Calculated properties

formula & space group & case & method & remark & result \\
\hline
CsSnAlF$_6$ & P1 & - & SG4 & doubtful & hole effective mass m$_h$* harmonically averaged over directions 2.143 m_0 \\
Hf$_3$S$_2$Se$_2$Te$_2$ & P3m1 & -0.75% biaxial strain in the (0001) plane & rev-vdW-DF2 & - & electronic DOS in a window of about ±0.2 eV centered on the Fermi energy 0.228 states/eV per atom \\
CaFeS$_2$O$_8$ & C2/m & - & B3LYP & - & lowest zone-centre optic mode frequency (negative when imaginary) 63.77 cm⁻¹ \\
In$_2$Al$_5$P$_3$As$_4$ & R3m & -1.5% uniaxial strain along [0001] & r2SCAN & - & ⟨ε$_⊥$⟩ 0.321 % \\